First-principles data

Compound  Symmetry  Case  Functional  Remark  Formation energy E_f [eV]
Al1 As8 B1 Ga6  #6  neutral Al_Ga (site 5 of 6), 64-atom cell, μi = μi(pure element)  BEEF-vdW  doubtful: it includes the strain energy of another functional's geometry  -0.28